r2SCAN+rVV10 predicts that acetic acid adsorbed on bare TiN(111), ending in Ti (non-dissociative adsorption, θ = 1.08 nm⁻²) (remark: this method missed its lab check; the slab's magnetism is unchecked; the slab's magnetism is probably much exaggerated; at best metastable, as a reacted form is lower in r2SCAN+rVV10) has an adsorbate binding energy Eb (more negative = stronger binding) of -3.15 eV.
RPBE predicts that Ru_4 cluster on the clean TaC(100) surface (lowest-energy structure found, unreacted with the surface) (remark: the same calculation in r2SCAN+rVV10 missed its lab check; its magnetic state differs between methods) has an Eb = [n E_adatom/slab − E_cluster/slab − (n − 1) E_slab]/n of 0.60 eV, a detachment energy of one atom to an isolated adatom of 0.70 eV, an E_f/atom, referenced to the bulk metal of 1.16 eV, an average binding energy per atom of the supported cluster, free-atom reference (positive = bound) of 4.82 eV and a fragmentation energy into adsorbed clusters of 2 and 2 atoms of 0.79 eV.